First-principles data

- CsPd$_{2}$Bi (Pmmn): r2SCAN+rVV10 per-atom electron population of the occupied Bi(6p) states 3.6, occupied Bi 6p band center relative to the Fermi level -2.90 eV
- Y$_{3}$RhPt$_{2}$GaSn$_{2}$ (Amm2): DFT (r2SCAN) per-atom electron population of the occupied Sn(5p) states 2.8, occupied Sn 5p band center relative to the Fermi level -2.98 eV
- LaPd$_{3}$Au$_{2}$ (P6/mmm): DFT (r2SCAN) per-atom electron population of the occupied Au(5d) states 9.6, occupied Au 5d band center relative to the Fermi level -4.73 eV
- LiScCoSb (F$\bar{4}$3m): DFT (r2SCAN) per-atom electron population of the occupied Sb(5p) states 4.0, occupied Sb 5p band center relative to the valence band maximum -3.82 eV
- La$_{3}$Au$_{4}$Zn$_{7}$ (C2/m): DFT (r2SCAN) per-atom electron population of the occupied La(5d) states 2.7, occupied La 5d band center relative to the Fermi level -2.55 eV, per-atom electron population of the occupied La(4f) states 0.2, occupied La 4f band center relative to the Fermi level -1.92 eV, per-atom electron population of the occupied Au(5d) states 9.6, occupied Au 5d band center relative to the Fermi level -5.01 eV
- Sr$_{4}$Ca$_{3}$Sn$_{3}$N$_{2}$ (Cmmm): DFT (r2SCAN) per-atom electron population of the occupied Sn(5s) states 1.7, occupied Sn 5s band center relative to the Fermi level -6.90 eV, per-atom electron population of the occupied Sn(5p) states 3.8, occupied Sn 5p band center relative to the Fermi level -1.51 eV, per-atom electron population of the occupied N(2p) states 4.9, occupied N 2p band center relative to the Fermi level -1.75 eV
- SrCu6Zn6 (Immm): DFT (r2SCAN) per-atom electron population of the occupied Cu(3d) states 9.8, occupied Cu 3d band center relative to the Fermi level -3.24 eV, per-atom electron population of the occupied Zn(3d) states 10, occupied Zn 3d band center relative to the Fermi level -7.61 eV
- K$_{3}$TaPo$_{3}$Se (R3m): r2SCAN+rVV10 per-atom electron population of the occupied K(3p) states 6.0, occupied K 3p band center relative to the valence band maximum -14.23 eV, per-atom electron population of the occupied Ta(5d) states 3.7, occupied Ta 5d band center relative to the valence band maximum -2.29 eV, per-atom electron population of the occupied Po(6p) states 4.7, occupied Po 6p band center relative to the valence band maximum -1.65 eV
- Cs$_{2}$RbScF$_{6}$ (I4/m): DFT (r2SCAN) per-atom electron population of the occupied F(2p) states 5.7, occupied F 2p band center relative to the valence band maximum -0.72 eV
- Zr$_{2}$IrAu (P4/mmm): DFT (r2SCAN) per-atom electron population of the occupied Zr(4d) states 3.1, occupied Zr 4d band center relative to the Fermi level -2.64 eV, per-atom electron population of the occupied Ir(5d) states 7.9, occupied Ir 5d band center relative to the Fermi level -3.49 eV, per-atom electron population of the occupied Au(5d) states 9.6, occupied Au 5d band center relative to the Fermi level -5.21 eV
- C11H14Cl3NO6 (P21): r2SCAN+rVV10 per-atom electron population of the occupied N(2p) states 3.6, occupied N 2p band center relative to the valence band maximum -2.90 eV, per-atom electron population of the occupied Cl(3p) states 5.0, occupied Cl 3p band center relative to the valence band maximum -2.66 eV
- PdPt8Al2 (C2/m): DFT (r2SCAN) per-atom electron population of the occupied Pd(4d) states 9.3, occupied Pd 4d band center relative to the Fermi level -2.70 eV, per-atom electron population of the occupied Pt(5d) states 9.0, occupied Pt 5d band center relative to the Fermi level -3.45 eV, per-atom electron population of the occupied Al(3p) states 2.2, occupied Al 3p band center relative to the Fermi level -5.07 eV
- MgRh$_{3}$Zn$_{2}$ (P4/mmm): DFT (r2SCAN) per-atom electron population of the occupied Rh(4d) states 8.7, occupied Rh 4d band center relative to the Fermi level -1.83 eV, per-atom electron population of the occupied Zn(3d) states 10, occupied Zn 3d band center relative to the Fermi level -6.67 eV
- Pd$_{2}$Cu$_{5}$Ag$_{2}$ (C2/m): DFT (r2SCAN) per-atom electron population of the occupied Pd(4d) states 9.5, occupied Pd 4d band center relative to the Fermi level -2.71 eV, per-atom electron population of the occupied Cu(3d) states 9.8, occupied Cu 3d band center relative to the Fermi level -2.55 eV, per-atom electron population of the occupied Ag(4d) states 9.8, occupied Ag 4d band center relative to the Fermi level -5.03 eV
- La$_{3}$Pt$_{3}$Bi$_{4}$ (I$\bar{4}$3d): r2SCAN+rVV10 per-atom electron population of the occupied Bi(6s) states 1.7, occupied Bi 6s band center relative to the Fermi level -10.92 eV, per-atom electron population of the occupied Bi(6p) states 3.4, occupied Bi 6p band center relative to the Fermi level -2.56 eV
- Ag$_{6}$Se$_{2}$ClF (R3): DFT (r2SCAN) per-atom electron population of the occupied Ag(4d) states 9.8, occupied Ag 4d band center relative to the valence band maximum -3.25 eV, per-atom electron population of the occupied Se(4p) states 4.8, occupied Se 4p band center relative to the valence band maximum -2.55 eV, per-atom electron population of the occupied Cl(3p) states 5.6, occupied Cl 3p band center relative to the valence band maximum -2.88 eV